Computed values

With r2SCAN meta-GGA, we obtain for Cu7Ag3 (space group P4/mmm) an imaginary part of the interband dielectric function at 0.5 eV of 22, an imaginary part of the interband dielectric function at 0.75 eV of 12, an imaginary part of the interband dielectric function at 1 eV of 8.3, an imaginary part of the interband dielectric function at 1.25 eV of 3.6, an imaginary part of the interband dielectric function at 1.5 eV of 2.6 and an imaginary part of the interband dielectric function at 2 eV of 5.3.